We ran transition-state theory on rev-vdW-DF2//r2SCAN+rVV10 on MoCl5 adsorbed on a full inhibitor layer of methanesulfonic acid (bound by MeSO3H + OH* → CH3SO3* + H2O; 3.6 per nm²) on amorphous Al2O3 with 7.2 OH per nm² (1.11 nm² cell) (remark: not checked against measurements; one patch of a glass that a learned potential made; the slab has a lower form; with estimated vibrations) and found that its log10 of the rate coefficient for molecular desorption in s⁻¹ at 250 °C is 12.1.

We ran PBEsol (partly with r2SCAN force constants) + T-matrix and Boltzmann transport on the gallium monovacancy (V_Ga) in IGZO (ZnInGaO4) [R3m] (ordered model, charge -3, no free-carrier scattering, averaged over directions) (remark: the same calculation in r2SCAN missed its lab check on dopants that give free carriers; the defect's scattering is probably a little low; the real, disordered material conducts heat much less well; a lower structure may have been missed; this charge state may not be the stable one) and found that its κph (T = 300 K, n_def = 1 × 10¹⁷ cm⁻³) is 23.2 W/mK, its phonon thermal conductivity at 300 K and a defect density of 1 × 10¹⁸ cm⁻³ is 23.1 W/mK, its lattice heat conductivity for 1 × 10¹⁹ defects per cubic centimeter at 300 K is 21.9 W/mK, its phonon thermal conductivity at 300 K and a defect density of 1 × 10²⁰ cm⁻³ is 16.2 W/mK and its 300 K lattice thermal conductivity at a defect density of 1E21 cm-3 is 7.81 W/mK.

We ran LC-ωPBE-D3(BJ)/SMD//B3LYP-D4 with no outer waters on the reaction of [Mg(H2O)6]²⁺ with HPO4²⁻ in water to give [Mg(HPO4)(H2O)5] and H2O (ligand, in any protonation state: phosphate) (remark: the same calculation in ωB97M-V/SMD missed its lab check; the method's mean absolute error on like measurements is 8.8 log units) and found that its log₁₀ K_bind (25 °C) is 11.1.

We ran r2SCAN on the silicon interstitial (Si_i) in zinc-blende aluminium phosphide (remark: the spin is unsure; a lower state may be missing; the guest may have taken a host atom's site) and found that its no. of unpaired electrons for defect charge +4 is 0.0.

When an N atom (bonded to 2 C, and to Si of the surface) of intact adsorbed imidazole on am-SiO2 with a surface F concentration of 4.1 at./nm² (coverage 0.69 per nm²) is calculated with HSE06 ΔSCF on r2SCAN+rVV10 geometries (remark: its lab check passed, but had no case like this; one small patch, and a learned potential made the glass; the surface is metastable, as it has a lower form), the N 1s binding energy (referenced to the vacuum level of the adsorbate-free surface, calibrated to one measured line) is 406.78 eV.

When an O vacancy holding one H in amorphous In-Zn oxide (In:Zn = 1:3) (mean over 4 sites with 2 In + 2 Zn around the site) is calculated with HSE06 (remark: a learned potential made the glass; not checked against measurements; leaves out levels buried in the valence band; some of its traps are shallow in r2SCAN, and may ionise in a larger cell), the Ed − EC (filled KS defect level), q = -1 is -0.59 eV.

We ran r2SCAN+rVV10 on a neutral O atom on N's site in clean GaN(10-10), strained by −3.0% in its plane (1.24 nm² cell) (remark: the dopant has lost some of that site's bonds; the reference has a trapped carrier, so it depends on that one's depth) and found that its Bader charge of the O atom (in the third atomic layer) is -1.35 e.

When an In atom (neighbours O at 2.13, 2.17, 2.17, 2.21, 2.21 and 2.24 Å; nearest metal Zn at 3.13 Å; 4.57 Å from the defect) at interstitial H (charge 0; as H on metal; nearest metals Zn at 1.7 Å, In at 2.3 Å, Zn at 2.4 Å, Zn at 2.6 Å and In at 3.2 Å) in amorphous In-Zn oxide (In:Zn = 2:1) is calculated with LAK on r2SCAN geometries (remark: a learned potential made the glass; the structure isn't a minimum in HSE06; this form is never the stable one in HSE06), the s-channel spin population in the atom's projector augmented-wave sphere is -0.001 electrons, the atomic p spin population (PAW sphere) is 0.002 electrons and the d-orbital spin population in the atom's PAW sphere is 0.003 electrons.

When substitutional Os on the Ag site at the maximum of the generalized stacking fault energy (GSFE) curve for 1/6[11-2] slip on the (111) plane in elemental silver (Ag) [Fm-3m] is calculated with RPBE on r2SCAN geometries (remark: not checked against measurements; this method finds another magnetic state), the E_seg at the site nearest the fault plane, negative for binding is 0.098 eV and the E_seg at the most stable site near the fault, negative for binding is -0.001 eV.

We ran scalar-relativistic r2SCAN on the isolated neutral Zn–Ge diatomic system (lowest electronic state found, relative to the separate atoms) (remark: not checked against measurements) and found that its interaction energy at a separation of 0.25 Å is 9821.5 eV, its interaction energy at a separation of 0.3 Å is 6464.3 eV, its interaction energy at a separation of 0.35 Å is 4300.0 eV, its interaction energy at a separation of 0.4 Å is 2918.7 eV, its interaction energy at a separation of 0.45 Å is 2061.2 eV and its interaction energy at a separation of 0.5 Å is 1505.3 eV.

We ran CCSD(T)//ωB97X-D3(BJ) on the gas-phase dissociative electron attachment e⁻ + GeMe2Br2 → GeMe2Br + Br⁻ (remark: not checked against measurements) and found that its thermochemical threshold Eth(0 K) is 0.38 eV.

We ran LC-ωPBE on the •Ga≡N3 defect near the Al2O3/Al0.25Ga0.75N(0001) interface (0.9 Å into the Al0.25Ga0.75N from interface 1, the Ga face, (0001), of Al0.25Ga0.75N against Al2O3, total charge 0, reaction: Ga• + H2 → Ga-H + H) (remark: one path at one site in one model; not checked against measurements) and found that its initial-state energy relative to the isolated neutral dangling bond and gas-phase H2 is 0.91 eV, its ΔETS vs. DB⁰ + H2(g) is 1.49 eV and its asymptotic reaction energy (separated reactants to separated products) is 1.12 eV.

When the gas-phase ion-pair formation e⁻ + RhMe(CO) → RhMe⁻ + CO⁺ + e⁻ is calculated with CCSD(T)//ωB97X-D3(BJ) (remark: not checked against measurements; some of this molecule's thresholds have a large triples correction; spin-contaminated), the thermochemical threshold Eth(0 K) is 15.20 eV.

When the reaction Cu(cyclo[CH2CH2CHCHCH2CHCHCH])* → Cu* + cyclo[CH2CH2CHCHCH2CHCHCH]* on Al-terminated θ-CuAl2(001) is calculated with RPBE//rev-vdW-DF2 (remark: this method puts whole depositions too far uphill; the surface itself rearranges), the ΔE_rxn (species adsorbed separately) is 0.18 eV.

When an O atom (bonded to 2 In and 2 Ga; 3.56 Å from the defect) at an O vacancy holding one H (charge +1; as H on metal; the missing O was bonded to 2 In, 1 Ga and 1 Zn; nearest metals In at 2.1 Å, In at 2.2 Å, Ga at 2.2 Å, Zn at 2.6 Å and Zn at 3.6 Å) in In-Ga-Zn oxide (amorphous, 1:3:2 metal atomic ratio) is calculated with r2SCAN (remark: such values missed their lab check; a learned potential made the glass), the ¹⁷O quadrupole coupling constant (C_Q) is 2.82 MHz and the quadrupole asymmetry parameter η is 0.30.

We ran r2SCAN+rVV10 on the reaction Ru(acac)2(CO)2 → Ru(acac)2(CO)* + CO* (Ru(acac)2(CO)2 = bis(acetylacetonato)dicarbonylruthenium) at a full inhibitor layer of (dimethylamino)trimethylsilane (bound by SiMe3(NMe2) → SiC5H14N* + ½ H2; 1.9 per nm²), less one molecule per cell, on pristine Ru(0001) (1.57 nm² cell) (remark: not checked against measurements; the inhibitors move aside, over an unknown barrier) and found that its reaction energy from the separated reactants to the adsorbed products is -3.49 eV.

We ran transition-state theory on r2SCAN+rVV10 on the reaction OH* + aniline → NHPh* + H2O on hydroxylated hexagonal La2O3(0001) (10.0 OH/nm²) (1.20 nm² cell, gas at 10 Pa) (remark: this method missed its lab check on sticking probabilities; includes a rearrangement of the surface; the slab has a lower form; the surface has many forms, and lower ones may exist) and found that its Arrhenius activation energy at 250 °C, relative to the adsorbed state is 0.25 eV, its base-10 logarithm of the Arrhenius A factor for reaction from the adsorbed precursor state in s⁻¹ at 250 °C is 12.6 and its base-10 logarithm of the unimolecular rate constant from the adsorbed state in s⁻¹ at 250 °C is 10.2.

We ran PBEsol ΔSCF on r2SCAN+rVV10 geometries on an N atom (in C2H6N; bonded to 2 C, and to Si of the surface) of the adsorbed product of the step SiMe3(NMe2) → SiMe3* + NMe2* on pristine p(2×2)-reconstructed Si(100) with buckled dimers (coverage 0.85 per nm²) (remark: its lab check passed, but had no case like this; the product may have lower forms) and found that its N 1s binding energy (referenced to the vacuum level of the adsorbate-free surface, calibrated to one measured line) is 403.19 eV.

When the etch step *MoO2 + *Cl → MoO2Cl(g) (the Mo is an adatom, and takes Cl from the terrace) on Mo(110) with 0.9 Cl/nm² on the terrace (1.12 nm² cell) is calculated with rev-vdW-DF2//r2SCAN+rVV10 (remark: not checked against measurements; the open-shell product is less sure), the ΔE_rxn (to separated products) is 6.05 eV, the product desorption energy is 5.30 eV and the ΔE_des of the volatile product from its most stable adsorbed configuration located is 5.51 eV.

We ran r2SCAN on YRh2B2C [I4/mmm] and found that its lattice parameter a is 3.766 Å and its lattice parameter c is 10.357 Å.

When the nearest metal to an H on metal at an O vacancy holding one H (charge +1) in indium zinc oxide (amorphous, 5 In per 1 Zn) is calculated with HSE06 ΔSCF on r2SCAN geometries (remark: not checked against measurements; a learned potential made the glass; without the cell's charged background, about 0.2 eV higher per unit of positive charge), the avg. ΔBE(In 3d) (4 In sites, vs. mean In BE of the defect-free film) is 0.26 eV, the lowest In 3d chemical shift from the mean indium binding energy in the defect-free film (4 sites where the atom is indium) is -0.25 eV and the shift in In 3d core-electron binding energy (ΔCEBE) from the In average of the film without defects, maximum of 4 indium sites is 0.46 eV.

When cyclo[C(CHCH3)CHCHCHCH](ads) → cyclo[C(CCH3)CHCHCHCH](ads) + H(ads) over Si-terminated CoSi2 (111) is calculated with RPBE//rev-vdW-DF2 (remark: not checked against measurements), the ΔE_rxn (species adsorbed separately) is 0.46 eV.

When the reaction NH2* + H* → NH3(g) (recombinative desorption) at two neighbouring top atoms (Al-NH2 and Ga-H) on H-terminated GaN(0001) apart from the reaction site (H on three top atoms in four, 1.05 nm² cell) is calculated with rev-vdW-DF2//r2SCAN+rVV10 (remark: not checked against measurements), the ΔE_rxn (separated products) is 2.74 eV, the ΔE_rxn (adsorbed products, before desorption) is 0.76 eV and the desorption energy of the gaseous product is 1.98 eV.

We ran ωB97M-V//r2SCAN+rVV10 on the reaction N2(g) → N2* (addition to dangling bonds; one N atom bonds to each site) at an atom of a step's edge and a top atom bonded to it (bare Si and bare C) on 4H-SiC(000-1) with bilayer-height steps and H termination away from the reaction site (2.62 nm² cell) (remark: r2SCAN+rVV10 missed its lab check on barriers) and found that its energy barrier measured from the adsorbed state is 1.53 eV, its transition-state energy relative to the separated reactants is 1.32 eV, its energy barrier of the reverse step is 0.23 eV and its ΔE‡_overall, largest rise from any state to a subsequent one is 1.53 eV.

We ran scalar-relativistic r2SCAN on an isolated pair of neutral In and Hf atoms (lowest electronic state found) and found that its E(HOMO) at a distance of 1.5 Å is -4.07 eV, its E(HOMO) at a distance of 1.6 Å is -3.99 eV, its E(HOMO) at a distance of 1.8 Å is -4.19 eV, its E(HOMO) at a distance of 2 Å is -4.30 eV, its E(HOMO) at a distance of 2.2 Å is -4.09 eV and its E(HOMO) at a distance of 2.4 Å is -3.91 eV.

When thermal ALD of Ir on Ir(211) from IrCp(CO)2, then H2 (doses: 10 Pa for 2 s then 100 Pa for 10 s, with 5 s purges) is calculated with a mean-field microkinetic model on optB88-vdW//rev-vdW-DF2 (worse than guessing on published processes) (remark: this model missed its lab check; every site acts as a step edge in the model; the precursor already loosens a ligand as it lands; the model has no sink for the precursor's carbon, so any that stays limits growth), the T_low of the atomic layer deposition window, scanned from 50 to 400 °C is 50 °C.

When cleavage through a sheet of Se on Al sites in the (111) plane of Al [Fm-3m] (3.63 Se per nm² or 1 per 4 primitive cells of the plane, neutral cell, cut between atomic planes 2.30 Å apart, with Se on the relaxed surface after cleaving) is calculated with r2SCAN, the QTAIM atomic charge q(Se) is -1.45 e, the nearest Se–Al separation is 2.439 Å and the Se height above the topmost host atom is 1.13 Å.

When a superlattice of alternating (001) layers of anatase TiO2 and SnO2 (3 and 1 cation planes in turn, stress-free, space group P-4m2, the ideal anatase cell's axes a ≤ b, single domain at 0 K and fixed strain) is calculated with r2SCAN+rVV10 with PBEsol's Born charges and ε∞ (remark: this method missed its lab check), the mean zero-frequency dielectric permittivity ε(0) is 45.7, the static k value (out of plane) is 18.2, the static dielectric constant along a is 59.4, the static dielectric tensor component εbb is 59.4 and the c-axis static κ is 18.2.

When interstitial C near the SiO2/4H-SiC interfaces on both polar faces (0.9 Å into the amorphous SiO2 from interface 2, the C face, (000-1), of 4H-SiC against SiO2, bonded to 2 O + 1 Si at charge +1, bonded to 2 O + 2 Si at charge -2) is calculated with r2SCAN (remark: one site in one model; includes a wider rearrangement of the stack; the defect moves or rebonds away from this site; its depth differs with its charge; the same calculation in HSE06 missed its lab check), the U_eff (q = 0) is 3.53 eV.

When the gas-phase ion-pair formation e⁻ + Si(vinyl)3 → Si(vinyl)2⁺ + C2H3⁻ + e⁻ is calculated with B2GP-PLYP-D3(BJ)//ωB97X-D3(BJ) (remark: not checked against measurements), the thermochemical threshold Eth(0 K) is 9.93 eV.

When phosphorus on the indium site (P_In) in bixbyite indium sesquioxide [Ia-3] (on the 24d site with 6 O neighbours at a mean 2.19 Å) is calculated with HSE06, the d_min(P–O), q = +2 is 1.55 Å and the Δr(P) from the lattice site, q = +2 is 0.46 Å.

We ran LAK on r2SCAN geometries on an O atom (bonded to 3 In and 1 Ga; 2.87 Å from the defect) at an O vacancy holding one H (charge +1; as H on metal; the missing O was bonded to 2 In and 1 Ga; nearest metals Ga at 2.0 Å, In at 2.4 Å, In at 2.7 Å, In at 3.1 Å and In at 3.3 Å) in In-Ga-Zn oxide (amorphous, 10:1:1 metal atomic ratio) (remark: such values missed their lab check; a learned potential made the glass) and found that its ¹⁷O quadrupole coupling constant (C_Q) is -2.27 MHz.